Simulation summary

Task: estimate the r2SCAN+rVV10 result for ordered Mg0.5Zn0.5O (P3121).
Answer: magnetic moment per atom 0.0 Bohr magnetons per atom

Task: estimate the DFT-r2SCAN result for Sr3Sc2Ge3O12 garnet.
Answer: magnetic moment per atom 0.0 Bohr magnetons per atom

Task: estimate the DFT-r2SCAN result for Na2ErCl4F (Immm) (remark: 4f moments left out).
Answer: magnetic moment per atom 0.0 Bohr magnetons per atom

Q: What does DFT-PBE give for antiperovskite La3InN (Pm-3m)?
A: The magnetic moment per atom is 0.0 Bohr magnetons per atom.

Task: estimate the DFT-r2SCAN result for RbLa2H2S2 (P-3m1).
Answer: magnetic moment per atom 0.0 Bohr magnetons per atom

Task: estimate the DFT-r2SCAN result for bismuth mercury fluoride (BiHg2F7) (Cc).
Answer: magnetic moment per atom 0.0 Bohr magnetons per atom

Task: estimate the DFT-r2SCAN result for YBi3(AsO4)4 (P-4m2).
Answer: magnetic moment per atom 0.0 Bohr magnetons per atom

Q: What does DFT-PBE give for cesium protactinium scandium arsenide (CsPa2Sc2As5) (R-3m)?
A: The magnetic moment per atom is 0.0 Bohr magnetons per atom.

Task: estimate the DFT-r2SCAN result for ThCr2Si2-type PrNi2As2 (remark: 4f moments left out).
Answer: magnetic moment per atom 0.0 Bohr magnetons per atom

Q: What does DFT-r2SCAN give for YTa5Ru4 intermetallic (P4/mmm) (remark: the magnetic order is undecided)?
A: The magnetic moment per atom is 0.1 Bohr magnetons per atom.

Task: estimate the DFT-r2SCAN result for L21 Pd2ZrSn.
Answer: magnetic moment per atom 0.0 Bohr magnetons per atom

Q: What does DFT-r2SCAN give for cesium platinum silicide (CsPt2Si2) (I4/mmm)?
A: The magnetic moment per atom is 0.0 Bohr magnetons per atom.

Task: estimate the DFT-r2SCAN result for RhPdCuSn (I-4m2).
Answer: magnetic moment per atom 0.0 Bohr magnetons per atom

Q: What does r2SCAN+rVV10 give for cesium lithium scandium bromide (Cs2LiScBr6) (P-3m1)?
A: The magnetic moment per atom is 0.0 Bohr magnetons per atom.

Q: What does DFT-r2SCAN give for Y2AlSi2 (Immm)?
A: The magnetic moment per atom is 0.0 Bohr magnetons per atom.

Task: estimate the DFT-r2SCAN result for CsBePO4 (P63mc).
Answer: magnetic moment per atom 0.0 Bohr magnetons per atom

Task: estimate the DFT-r2SCAN result for W2CS2 (P63/mmc).
Answer: magnetic moment per atom 0.0 Bohr magnetons per atom

Task: estimate the r2SCAN+rVV10 result for Td-NbIrTe4.
Answer: magnetic moment per atom 0.0 Bohr magnetons per atom

Q: What does DFT-r2SCAN give for SrLa2Cu2O6 (I4/mmm)?
A: The magnetic moment per atom is 0.0 Bohr magnetons per atom.

Task: estimate the r2SCAN+rVV10 result for Li2PdBi intermetallic (F-43m).
Answer: magnetic moment per atom 0.0 Bohr magnetons per atom

Q: What does DFT-r2SCAN give for Na2La2Ti3O10 (I4/mmm)?
A: The magnetic moment per atom is 0.0 Bohr magnetons per atom.

Q: What does r2SCAN+rVV10 give for Ba2PCl (R-3m)?
A: The magnetic moment per atom is 0.0 Bohr magnetons per atom.

Task: estimate the DFT-r2SCAN result for rhodium cadmium germanide (Rh2CdGe) (P4/mmm).
Answer: magnetic moment per atom 0.0 Bohr magnetons per atom

Q: What does DFT-r2SCAN give for actinium tungsten nitride (AcWN3) (R3c)?
A: The magnetic moment per atom is 0.0 Bohr magnetons per atom.